DFT results

r²SCAN run on SnP3 (R-3m) finished: resistivity at 300 K (a) = 38 μΩ cm, resistivity at 300 K (c) = 17 μΩ cm
r²SCAN + SOC run on AlTi4N3 MAX phase (remark: The undoped crystal's own electrons and holes change the coefficient by 10 μV/K or more up to 10²¹ per cm³ at 300 K, up to 10²¹ at 600 K and up to 10²¹ at 900 K, and the second set's often at heavier doping and lower temperature too. Those values, of which some even have their sign reversed, hang on the overlap, and on giving electrons and holes the same relaxation time. r2SCAN can close a real gap. HSE06 gives these bands no gap) finished: undoped conductivity over relaxation time (300 K) = 56 ×10¹⁸ per Ω m s, undoped conductivity over relaxation time (600 K) = 66 ×10¹⁸ per Ω m s, undoped conductivity over relaxation time (900 K) = 77 ×10¹⁸ per Ω m s